{"compound": "bare Cu(111)", "system": "reaction Hf(NEtMe)4 → C12H31HfN4* + H* (by C-H scission; Hf(NEtMe)4 = tetrakis(ethylmethylamido)hafnium) at a full inhibitor layer of acetic acid (bound by AcOH → C2H3O2* + ½ H2; 6.7 per nm²), 1.48 nm² cell, gas at 10 Pa", "method": "transition-state theory on rev-vdW-DF2//r2SCAN+rVV10", "remark": "not checked against measurements; the inhibitors move aside, over an unknown barrier; with estimated vibrations", "Arrhenius activation energy at 250 °C, relative to the adsorbed state [eV]": 2.51, "log10 of the rate constant from the adsorbed state in s⁻¹ at 250 °C": -11.8, "lg of the reactive collision probability at the surface at 250 °C": -28.5}
{"compound": "pristine TiN(100)", "system": "reaction SiMe3Cl → SiC3H9* + Cl* (SiMe3Cl = chlorotrimethylsilane), A = 1.16 nm², P = 10 Pa", "method": "transition-state theory on optB88-vdW//r2SCAN+rVV10", "remark": "r2SCAN+rVV10 missed its lab check on sticking probabilities; its electronic state is in doubt; with estimated vibrations", "Arrhenius activation energy at 250 °C, relative to the adsorbed state [eV]": 1.04, "log10 of the rate constant from the adsorbed state in s⁻¹ at 250 °C": 1.6, "log10(k_−1/s⁻¹) for the reverse step at 250 °C": -3.9, "lg of the reactive collision probability at the surface at 250 °C": -8.7}
{"compound": "amorphous Al2O3 with 7.2 OH per nm²", "system": "reaction Mo(CO)6 → Mo(CO)5* + CO at a full inhibitor layer of butyl(dimethylamino)dimethylsilane (bound by SiMe2(nBu)(NMe2) + H* → SiC6H15* + C2H7N; 2.7 per nm²), less one molecule per cell,, 1.11 nm² cell, gas at 10 Pa", "method": "transition-state theory on optB88-vdW//r2SCAN+rVV10", "remark": "not checked against measurements; one patch of a glass that a learned potential made; the reference layer relaxed to a lower form; the slab has a lower form; with estimated vibrations", "Arrhenius activation energy at 250 °C, relative to the adsorbed state [eV]": 1.69, "log10 of the rate constant from the adsorbed state in s⁻¹ at 250 °C": -4.0, "log10(k_−1/s⁻¹) for the reverse step at 250 °C": 4.1, "lg of the reactive collision probability at the surface at 250 °C": -15.3}
{"compound": "a-SiO2 (4.1 OH/nm²)", "system": "reaction O-H* + Mo(PhEt)2 → O-Mo(PhEt)(PhEt·H)* (Mo(PhEt)2 = bis(ethylbenzene)molybdenum) at a full inhibitor layer of butylphosphonic acid (bound by BuPO3H2 + OH* → PC4H10O3* + H2O; 3.4 per nm²), less one molecule per cell,, A = 1.45 nm², P = 10 Pa", "method": "transition-state theory on optB88-vdW//r2SCAN+rVV10", "remark": "not checked against measurements; a spectator ligand has slipped on or left its metal; an unconfirmed saddle; one patch of a glass that a learned potential made; the slab has a lower form; with estimated vibrations", "Arrhenius activation energy at 250 °C, relative to the adsorbed state [eV]": 2.87, "log10 of the rate constant from the adsorbed state in s⁻¹ at 250 °C": -14.9, "log10(k_−1/s⁻¹) for the reverse step at 250 °C": -4.5, "lg of the reactive collision probability at the surface at 250 °C": -21.7}
{"compound": "NH2/NH-terminated amorphous Si3N4 (4.3 NH2/nm², 4.3 NH/nm²)", "system": "reaction N-H* + MoO2Br2 → N-MoO2Br* + HBr at a full inhibitor layer of acetic acid (bound by AcOH + NH2* → C2H3O2* + NH3; 4.3 per nm²), less one molecule per cell,, A = 1.16 nm², P = 10 Pa", "method": "transition-state theory on r2SCAN+rVV10", "remark": "not checked against measurements; its edge-sharing tetrahedra may be unusually reactive; one patch of a glass that a learned potential made; the slab has a lower form; with estimated vibrations", "Arrhenius activation energy at 400 °C, relative to the adsorbed state [eV]": 1.28, "log10 A (s⁻¹), reaction from the adsorbed state, 400 °C": 13.2, "log10 of the rate constant from the adsorbed state in s⁻¹ at 400 °C": 3.6, "log10(k_−1/s⁻¹) for the reverse step at 400 °C": 11.5, "lg of the reactive collision probability at the surface at 400 °C": -4.2}
{"compound": "bare W(110)", "system": "reaction Hf(OtBu)4 → C16H35HfO4* + H* (by C-H scission; Hf(OtBu)4 = tetrakis(tert-butoxo)hafnium) at a full inhibitor layer of acetic acid (bound by AcOH → C2H3O2* + ½ H2; 7.4 per nm²), 1.48 nm² cell, gas at 10 Pa", "method": "transition-state theory on r2SCAN+rVV10", "remark": "not checked against measurements; from a constrained structure, not a true saddle; the inhibitors move aside, over an unknown barrier; with estimated vibrations", "Arrhenius activation energy at 250 °C, relative to the adsorbed state [eV]": 5.01, "log10 A (s⁻¹), reaction from the adsorbed state, 250 °C": 9.7, "log10 of the rate constant from the adsorbed state in s⁻¹ at 250 °C": -38.5, "lg of the reactive collision probability at the surface at 250 °C": -53.2}
{"compound": "bare Ru(0001)", "system": "reaction MoCl5 → MoCl4* + Cl* at a full inhibitor layer of acetic acid (bound by AcOH → C2H3O2* + ½ H2; 7.6 per nm²), 1.57 nm² cell, gas at 10 Pa", "method": "transition-state theory on optB88-vdW//r2SCAN+rVV10", "remark": "not checked against measurements; each molecule is taken to wait as the bound ion; the adsorbed precursor is ionized, so this holds only at about one per cell; the inhibitors move aside, over an unknown barrier; with estimated vibrations", "Arrhenius activation energy at 400 °C, relative to the adsorbed state [eV]": 2.36, "log10 of the rate constant from the adsorbed state in s⁻¹ at 400 °C": -6.2, "base-10 logarithm of the per-site forward rate in s⁻¹ at 400 °C, assuming no reverse reaction": -8.4}
{"compound": "clean Mo(110)", "system": "reaction [C4H9S]* + MoCl5 → Cl* + [C4H9S]MoCl4* at a full inhibitor layer of butanethiol (bound by BuSH → C4H9S* + ½ H2; 5.9 per nm²), less one molecule per cell,, A = 1.54 nm², P = 10 Pa", "method": "transition-state theory on rev-vdW-DF2//r2SCAN+rVV10", "remark": "not checked against measurements; from a constrained structure, not a true saddle; the adsorbed precursor is ionized, so this holds only at about one per cell; the top may be a constrained point on the way into the layer; with estimated vibrations", "Arrhenius activation energy at 400 °C, relative to the adsorbed state [eV]": 0.61, "log10 of the rate constant from the adsorbed state in s⁻¹ at 400 °C": 7.6}